Computed values

indium sulfide InS, nanosheet, +0.8% uniaxial strain in its plane, at right angles to a shortest lattice vector by DFT (PBE) -> strain energy 0.206 meV/atom, 2D uniaxial stress σ (positive in tension) 0.428 N/m
Nb3Ta3PtAl (space group R3), +2.25% biaxial strain in the (0001) plane by PET-OMAD-S (machine-learned potential) -> strain energy 12.45 meV/atom, average in-plane normal stress (+ tensile, − compressive) 5.180 GPa
Al<sub>4</sub>SbPAs<sub>2</sub> (space group Pm), +0.75% uniaxial strain along [001] by GFN1-xTB (tight binding) -> strain energy 0.278 meV/atom, uniaxial stress σ (positive in tension) 0.516 GPa
lead zirconium titanium oxide Pb<sub>3</sub>ZrTi<sub>2</sub>O<sub>9</sub> (space group P4mm), -2% biaxial strain in the (001) plane by DFT (PBEsol) -> strain energy 4.588 meV/atom, average in-plane normal stress (+ tensile, − compressive) -2.566 GPa
barium titanium ruthenium oxide Ba<sub>2</sub>TiRuO<sub>6</sub> (space group P4/mmm), +0.5% biaxial strain in the (100) plane by PET-OMat-S (machine-learned potential) -> strain energy 0.544 meV/atom, average in-plane normal stress (+ tensile, − compressive) 1.352 GPa
lutetium osmium boride LuOs<sub>3</sub>B<sub>2</sub> (space group P6/mmm), +1.6% biaxial strain in the (10-10) plane by PET-MAD-S 1.6 (machine-learned potential) -> strain energy 6.617 meV/atom, average in-plane normal stress (+ tensile, − compressive) 5.073 GPa
EuPd2Sn2 (space group P4/nmm), -1.5% biaxial strain in the (100) plane by PET-OMat-S (machine-learned potential) -> strain energy 3.233 meV/atom, average in-plane normal stress (+ tensile, − compressive) -1.509 GPa
GeBiGa3Te7 (space group P3m1), +1.5% biaxial strain in the (0001) plane by r²SCAN+rVV10 -> strain energy 3.374 meV/atom, average in-plane normal stress (+ tensile, − compressive) 1.191 GPa
intermetallic Fe<sub>5</sub>Co<sub>3</sub> (space group C2/m), +2.4% biaxial strain in the (001) plane, other dimensions held by MACE-MPA-0 (machine-learned potential) -> strain energy 19.13 meV/atom, average in-plane normal stress (+ tensile, − compressive) 10.35 GPa
diamond (C), -0.5% biaxial strain in the (001) plane by LCBOP (force field) -> strain energy 1.039 meV/atom, average in-plane normal stress (+ tensile, − compressive) -5.906 GPa
GeSi7 (space group Pm), +4.5% shear strain between [010] and [100] by GFN1-xTB (tight binding) -> strain energy 4.687 meV/atom, τ 1.490 GPa
hafnium oxide HfO<sub>2</sub> (space group P4<sub>2</sub>/nmc), +0.8% uniaxial strain along [100] by DFT (r2SCAN) -> strain energy 0.523 meV/atom, uniaxial stress σ (positive in tension) 1.890 GPa